According to PBE+D3(BJ), the AgCuIn₄(100) surface (#97) (6.8 Å slab) (remark: doubtful: it includes the strain energy of another functional's geometry) has a surface energy γ of 0.8 J m-2.
In experiments on Fe (δ, Im-3m), the mean surface energy is 2.08 J/m² (polycrystal). According to PET-OMat-S (machine-learned potential), the (001) surface of bcc Fe (Im-3m) (18.5 Å film) has a surface energy γ of 2.7 J m-2.
At the LDA level, the Li₃Al₂(0001) surface (#166) (14.1 Å slab) (remark: doubtful: it includes the strain energy of another functional's geometry) shows a surface energy γ of 2.1 J m-2.
In experiments on Mo (Im-3m), the mean surface energy is 1.96 J/m² (at melting point). According to revPBE, the (111) face of Mo (molybdenum) (7.3 Å slab) (remark: doubtful: it includes the strain energy of another functional's geometry) has a surface energy γ of 3.1 J m-2.